DFT results

r2SCAN ΔSCF on r2SCAN+rVV10 geometries run on Ru(0001), with a quarter layer of O in hcp hollows (2×2), C atom (bonded to H, 2 C and Ru; C-C 1.42 to 1.51 Å, C-Ru 2.21 Å; one of 3 alike) of intact adsorbed (benzene)(1,3-cyclohexadiene)ruthenium, coverage 0.99 per nm² (remark: not checked against measurements) finished: initial-state part of the C 1s shift (relative to C bonded to H, 2 C and Ru in gaseous Ru(C6H6)(chd), 1.43, 1.52 and 2.16 Å from its heavy neighbours, after adding the adsorbate-free surface's work function) = 1.48 eV